First-principles data

r2SCAN+rVV10 predicts that one Ru adatom on the Pt(111) surface biaxially compressed by 3% has a nearest-neighbour distance to Pt at the saddle point for the most facile hop of 2.45 Å, a perpendicular height at the transition state for the most favourable hop, referenced to the clean surface's highest atom of 1.90 Å, a Bader charge at the saddle point of the lowest-barrier hop of 0.58 e and an adatom local spin magnetic moment, magnitude, by Hirshfeld analysis at the saddle of the minimum-barrier hop of 2.95 μ_B.